DFT results

According to GW (G0W0@r2SCAN), a neutral vacancy on the oxygen sublattice (V_{O}) (next to 2 Mg, 1 Sn and 1 Zn) in Mg3O8Sn2Zn in Imm2 (28-atom simulation cell) has a computed widest gap in the density of states around EF of 2.894 eV and a computed energy gap between occupied and unoccupied states of 2.894 eV.

According to DFT-r2SCAN, Ca2Rh3PtSn4 in P-4m2 has a lattice constant a of 4.365 Å and a lattice parameter c of 11.21 Å.

At the DFT (LDA) level, Bi substituting for Te (next to 2 Cd, 1 Hg and 1 Zn) in CdHgZn2Te4 in Pm (1 in 16) shows a computed energy gap between occupied and unoccupied states of 0.000 eV.

According to WC, SSbSeSnY4 in P2/m has a N(E) within ~0.4 eV of EF of 0.323 states/eV per atom.